DFT results

formula & case & theory & remark & result \\
\hline
non-crystalline Al$_{2}$O$_{3}$ with 7.2 surface OH groups per square nanometer & reaction O-[C6H12BO2]* + MoO2Cl2 → O-MoO2Cl* + [C6H12BO2]Cl at a full inhibitor layer of pinacolborane (bound by HBpin + H* → BC6H12O2* + H2; 2.7 per nm²), 1.11 nm² cell & r2SCAN+rVV10 & an unconfirmed saddle; one patch of a glass that a learned potential made; the slab has a lower form & transition-state Bader charge of the reacting O atom -1.27 e; transition-state Bader charge of the reacting B atom 2.32 e; transition-state Bader charge of the reacting Mo atom 2.57 e; transition-state Bader charge of the reacting Cl atom -0.73 e \\
non-crystalline HfO$_{2}$ with 6.7 surface OH groups per square nanometer & reaction O-[C6H15Si]* + HfCl4 → O-HfCl3* + [C6H15Si]Cl at a full inhibitor layer of butyl(dimethylamino)dimethylsilane (bound by SiMe2(nBu)(NMe2) + H* → SiC6H15* + C2H7N; 2.5 per nm²), 1.19 nm² cell & r2SCAN+rVV10 & one patch of a glass that a learned potential made & transition-state Bader charge of the reacting O atom -1.39 e; transition-state Bader charge of the reacting Si atom 2.88 e; transition-state Bader charge of the reacting Hf atom 2.46 e; transition-state Bader charge of the reacting Cl atom -0.69 e \\
non-crystalline SiO$_{2}$ with 4.1 surface OH groups per square nanometer & reaction O-H* + LaCp3 → O-La(C5H5)2* + CpH (LaCp3 = tris(cyclopentadienyl)lanthanum) at a full inhibitor layer of (dimethylamino)trimethylsilane (bound by SiMe3(NMe2) + H* → SiC3H9* + C2H7N; 2.8 per nm²), less one molecule per cell,, 1.45 nm² cell & r2SCAN+rVV10 & one patch of a glass that a learned potential made; the slab has a lower form & transition-state Bader charge of the reacting O atom -1.51 e; transition-state Bader charge of the reacting H atom 0.46 e; transition-state Bader charge of the reacting La atom 1.95 e; transition-state Bader charge of the reacting C atom -0.20 e \\
bare Co(0001) & reaction [C2H3O2]* + CoCp2 → C5H5* + [C2H3O2]Co(C5H5)* (CoCp2 = bis(cyclopentadienyl)cobalt) at a full inhibitor layer of acetic acid (bound by AcOH → C2H3O2* + ½ H2; 6.8 per nm²), less one molecule per cell,, 1.47 nm² cell & r2SCAN+rVV10 & an unconfirmed saddle & transition-state Bader charge of the reacting O atom -1.23 e \\
disordered RuO2 layer on Ru(0001), with 3.8 OH per nm² (a model of ruthenium's native oxide) & reaction O-H* + Hf(NMe2)4 → O-Hf(NMe2)3* + HNMe2 (Hf(NMe2)4 = tetrakis(dimethylamido)hafnium) at a full inhibitor layer of pyridine (bound by pyridine → pyridine*; 1.9 per nm²), 1.57 nm² cell & r2SCAN+rVV10 & one patch of a glass that a learned potential made; the reference layer relaxed to a lower form & transition-state Bader charge of the reacting O atom -1.07 e; transition-state Bader charge of the reacting H atom 0.57 e; transition-state Bader charge of the reacting Hf atom 2.54 e; transition-state Bader charge of the reacting N atom -1.21 e \\
(0001) surface of wurtzite CoO bearing 5.7 bridging OH groups per square nanometre, representing cobalt native oxide & reaction O-H* + HfCl4 → O-HfCl3* + HCl at a full inhibitor layer of butylphosphonic acid (bound by BuPO3H2 → PC4H10O3* + H*; 2.8 per nm²), 1.40 nm² cell & r2SCAN+rVV10 & an unconfirmed saddle; other bonds change too & transition-state Bader charge of the reacting O atom -1.28 e; transition-state Bader charge of the reacting H atom 0.61 e; transition-state Bader charge of the reacting Hf atom 2.62 e; transition-state Bader charge of the reacting Cl atom -0.72 e \\
bare (0001) face of ruthenium & reaction RuO4 → RuO3* + O* at a full inhibitor layer of butanoic acid (bound by nPrCOOH → C4H7O2* + ½ H2; 6.3 per nm²), less one molecule per cell,, 1.57 nm² cell & r2SCAN+rVV10 & the inhibitors move aside, over an unknown barrier & transition-state Bader charge of the reacting O atom -0.89 e \\
TiN(111), with a full layer of O in the places of the next N, and H on one O in three, carrying the product of Ru(chd)(CO)3 → Ru(chd)(CO)2* + CO & reaction Ru(chd)(CO)2* + H2 → Ru(chd)(CO)2(H2) (which leaves the surface), 0.93 nm² cell & r2SCAN+rVV10 & - & transition-state Bader charge of the reacting O atom -1.24 e; transition-state Bader charge of the reacting Ru atom 0.74 e \\
bare (111) face of copper & reaction C5H7N2* + H2O → IMe + OH* at a full inhibitor layer of 1,3-dimethylimidazol-2-ylidene (bound by IMe → C5H7N2* + ½ H2; 3.4 per nm²), 1.48 nm² cell & r2SCAN+rVV10 & - & transition-state Bader charge of the reacting O atom -1.18 e; transition-state Bader charge of the reacting H atom 0.49 e \\
bare Mo(110) & reaction [C4H7O]* + MoF6 → F* + [C4H7O]MoF5* at a full inhibitor layer of butanal (bound by butanal → C4H7O* + ½ H2; 5.9 per nm²), 1.54 nm² cell & r2SCAN+rVV10 & other bonds change too & transition-state Bader charge of the reacting O atom -1.17 e; transition-state Bader charge of the reacting F atom -0.73 e \\
amorphous MoO$_{3}$ surface bearing 4.1 OH groups per square nanometer, a model of the native oxide on Mo metal & reaction [C4H10O3P]* + Ru(tmm)(CO)3 → [C4H10O3P]Ru(tmm)(CO)2* + CO (Ru(tmm)(CO)3 = tricarbonyl(trimethylenemethane)ruthenium) at a full inhibitor layer of butylphosphonic acid (bound by BuPO3H2 + OH* → PC4H10O3* + H2O; 3.4 per nm²), 1.46 nm² cell & r2SCAN+rVV10 & an unconfirmed saddle; one patch of a glass that a learned potential made & transition-state Bader charge of the reacting O atom -1.51 e; transition-state Bader charge of the reacting Ru atom 0.90 e; transition-state Bader charge of the reacting C atom 1.15 e \\
bare (110) face of tungsten & reaction [C4H10O3Si]H* + HfCp(NMe2)3 → [C4H10O3Si]Hf(C5H5)(NMe2)2* + HNMe2 (HfCp(NMe2)3 = (cyclopentadienyl)tris(dimethylamido)hafnium) at a full inhibitor layer of butyltrihydroxysilane (bound by Si(nBu)(OH)3 → SiC4H11O3* + ½ H2; 5.4 per nm²), less one molecule per cell,, 1.48 nm² cell & r2SCAN+rVV10 & an unconfirmed saddle; the reference layer relaxed to a lower form & transition-state Bader charge of the reacting O atom -1.59 e; transition-state Bader charge of the reacting H atom 0.51 e; transition-state Bader charge of the reacting Hf atom 2.37 e; transition-state Bader charge of the reacting N atom -1.22 e \\